compound, symmetry, functional, "energy of mixing ΔE_mix (reference states: K2NaLiTe2 and K2NaLiSe2, both in space group P-4m2) [meV per atom]"
orthorhombic K2NaLiTeSe, "I212121, orthorhombic", optB88-vdW, 11.08